{"compound": "Al1 Cu1 S2", "space_group": "Pmn2₁, #31", "method": "CHGNet 0.3.0+D3(BJ) (machine-learned potential)", "energy relative to the I4̄2d ordering [meV atom⁻¹]": 56.09}
{"compound": "N2 Ta1 Y1", "space_group": "P3m1, #156", "system": "ordering with P3m1 symmetry, 38% of pairs unlike", "method": "SCAN+rVV10", "DOS within ~0.4 eV of EF [states/eV per atom]": 0.163}
{"compound": "Fe3C", "space_group": "R-3c", "system": "spins up-up-down", "method": "OFR2", "remark": "doubtful", "ΔE vs. the FM-start solution [meV per Fe atom]": 100.7}
{"compound": "Co2 Cr1 N1 Pt1", "space_group": "P4/mmm, #123", "method": "DFT-r2SCAN", "remark": "doubtful", "enthalpy of formation [eV/atom]": -0.2}
{"compound": "Al1 Cu5 Ni6", "space_group": "Immm, #71", "system": "uniaxial strain ∥ [010]: +2%, transverse dimensions constant", "method": "DFT-r2SCAN", "mean nearest-neighbour distance [Å]": 2.491, "shortest Ni–neighbor distance in the first coordination shell [Å]": 2.483, "distance from Ni to its farthest first-shell neighbor [Å]": 2.535}
{"compound": "Ga2 Hf3", "space_group": "P4/mbm, #127", "method": "DFT-HSE06", "DOS within ~0.2 eV of EF [states/eV per atom]": 0.824}
{"compound": "BaCuSeF", "space_group": "P4/nmm", "measured": "band gap 3.0 eV (298 K, bulk sample, undoped)", "method": "r2SCAN+D3(BJ)", "calculated bandgap [eV]": 1.7}
{"compound": "Ta2Nb2C3", "space_group": "C2/m", "method": "DFT-r2SCAN", "lattice constant a [Å]": 10.39, "unit cell dimension b [Å]": 3.141, "unit cell dimension c [Å]": 5.440, "crystal density [g cm⁻³]": 11.09, "mean nearest-neighbour distance [Å]": 2.166, "∠(a, c) of the conventional cell [degrees]": 100.1}
{"compound": "Ni2 Pd1 Rh1 Si2", "space_group": "P4mm, #99", "method": "SCAN", "DOS within ~0.2 eV of EF [states/eV per atom]": 0.325}
{"compound": "Ba2SrTi3O9", "space_group": "Pm", "method": "SevenNet-0 (machine-learned potential)", "average volume per atom [Å^3/atom]": 13}
{"compound": "Al1 Ga3 N3 P1", "space_group": "R3m, #160", "system": "biaxially strained by -1% in the (0001) plane", "method": "DFT-PBEsol", "average volume per atom [Å^3/atom]": 13}
{"compound": "SrNiSO6", "space_group": "P312", "system": "+1% biaxial strain in the (0001) plane", "method": "DFT-r2SCAN", "mh* (harmonic average over directions) [mₑ]": 2.616, "strain energy [meV atom⁻¹]": 2.120, "mean biaxial stress (tension positive) [GPa]": 3.263}
{"compound": "Cd1 Se1 Te1 Zn1", "space_group": "R3m, #160", "method": "DFT-HSE06", "enthalpy of formation [eV/atom]": -0.6}
{"compound": "Ga2 S3", "space_group": "I4₁md, #109", "system": "uniaxial strain ∥ [001]: +2%, transverse dimensions constant", "method": "DFT-r2SCAN", "mh* (harmonic average over directions) [mₑ]": 0.690, "strain energy [meV atom⁻¹]": 1.457, "σ_uniaxial (tensile > 0) [GPa]": 1.129}
{"compound": "Pb5ZnSTe5", "space_group": "P3m1", "method": "DFT-r2SCAN", "crystal density [g cm⁻³]": 6.028, "mean nearest-neighbour distance [Å]": 2.903, "lattice constant a [Å]": 4.372, "unit cell dimension c [Å]": 29.48, "average of the 4 shortest interatomic distances from the Pb site [Å]": 3.138}
{"compound": "In3Al2N4As", "space_group": "Imm2", "system": "-0.8% biaxial strain in the (001) plane", "method": "DFT-r2SCAN", "DOS within ~0.2 eV of EF [states/eV per atom]": 0.079, "strain energy [meV atom⁻¹]": 1.069, "mean biaxial stress (tension positive) [GPa]": -1.282}